Simulation summary

O5 Sc2 Sr2 [P4/mmm, #123], uniaxial strain ∥ [100]: -2%
functional: DFT-r2SCAN
elastic strain energy: 0.370 meV atom⁻¹
uniaxial stress σ (positive in tension): -0.430 GPa

Ag2 Au1 Rb1 Se2 [C2/m, #12]
functional: GW (G₀W₀@r2SCAN)
calculated minimum vertical band gap: 2.950 eV